r2SCAN meta-GGA predicts that the (31-1) surface of Sr2Ge3O8 (C2/m) (ending in O over O and Ge, from the bulk band edges) has an ionization potential of 6.49 eV. HSE06 hybrid DFT predicts that the (10-10) face of Cs3B6H12Se4Br (P6_3mc, #186) (outermost layer half a layer of H2Br2, subsurface 2 H, from the bulk band edges) has an electron affinity χ of 1.13 eV.